Simulation summary

r²SCAN gives Eu(SO4)Cl in P21/c a theoretical Eg (insulating spin channel) of 4.39 eV. r²SCAN predicts that Al8Fe4Sm in I4/mmm has a Vzz at the Fe nucleus of -2.37 ×10²¹ V/m² and an electric field gradient asymmetry η at the iron nucleus of 0.27. r2SCAN+U predicts that Bi3MoO7 in C2 has an E above hull of 31 meV atom⁻¹, a volumetric mass density of 8.49 g/cm^3 and a SOC-corrected formation energy of -1.454 eV/atom. r²SCAN predicts that PtPd2Se4 in Imma has a theoretical VBM–CBM gap of 0.0 eV.